alpha-GaN, B–N defect pair (B_Ga–N_i), charge +3, Cs symmetry, local vibrational mode: the 5th highest of 13, mostly of atoms other than the defect's N and B by r2SCAN meta-GGA -> mode kinetic energy fraction on N at 1.45 Å from the defect's B 0.29, mode kinetic energy fraction on N at 1.46 Å from the defect's B 0.29, E_kin(atom)/E_kin(mode) for N at 1.32 Å from the defect N (larger ratio of 2 such atoms) 0.17, E_kin(atom)/E_kin(mode) for N at 1.32 Å from the defect N (smaller ratio of 2 such atoms) 0.16, fraction of the mode's kinetic energy localized on the defect's N atom 0.06